{"formula": "P on the Si sublattice at the Σ3 (112)[1-10] symmetric tilt GB of CaF2-type CoSi2", "case": "one solute atom per 1.04 nm²", "xc": "PBEsol", "remark": "not checked against measurements", "segregation energy at the most stable site, relative to a substitutional site in bulk CoSi2 (negative = favorable segregation) [eV]": -0.05}